Compound & Symmetry & Functional & Result \\
\hline
C8H8Ag2N6O11Zn & P-1 & r2SCAN + spin-orbit coupling & spin-orbit-induced spin splitting in the valence band 0.00 meV; α (VB spin splitting) 0.00 eV Å; CB spin splitting 0.00 meV; conduction-band spin-splitting coefficient α 0.00 eV Å \\
Rb$_{2}$NaCaCl$_{5}$ & Cmcm & r2SCAN + spin-orbit coupling & spin-orbit-induced spin splitting in the valence band 0.00 meV; α (VB spin splitting) 0.00 eV Å; CB spin splitting 0.00 meV; conduction-band spin-splitting coefficient α 0.00 eV Å \\
Rb4TlBr5 & I4/m & r2SCAN + spin-orbit coupling & spin-orbit-induced spin splitting in the valence band 0.00 meV; α (VB spin splitting) 0.00 eV Å; CB spin splitting 0.00 meV; conduction-band spin-splitting coefficient α 0.00 eV Å \\
C$_{7}$H$_{8}$N$_{2}$O$_{4}$ & P$\bar{1}$ & r2SCAN + spin-orbit coupling & spin-orbit-induced spin splitting in the valence band 0.00 meV; α (VB spin splitting) 0.00 eV Å; CB spin splitting 0.00 meV; conduction-band spin-splitting coefficient α 0.00 eV Å \\
C12H17ClO3 & P-1 & r2SCAN + spin-orbit coupling & spin-orbit-induced spin splitting in the valence band 0.00 meV; α (VB spin splitting) 0.00 eV Å; CB spin splitting 0.00 meV; conduction-band spin-splitting coefficient α 0.00 eV Å \\
Ba$_{2}$ZnHfS$_{5}$ & Cmc2$_{1}$ & r2SCAN + spin-orbit coupling & spin-orbit-induced spin splitting in the valence band 0.00 meV; CB spin splitting 0.00 meV \\
RbGe$_{3}$P$_{3}$ & Pmc2$_{1}$ & r2SCAN + spin-orbit coupling & spin-orbit-induced spin splitting in the valence band 0.00 meV; CB spin splitting 0.00 meV \\
Cs6AuH5 & C2/m & r2SCAN + spin-orbit coupling & spin-orbit-induced spin splitting in the valence band 0.00 meV; α (VB spin splitting) 0.00 eV Å; CB spin splitting 0.00 meV; conduction-band spin-splitting coefficient α 0.00 eV Å \\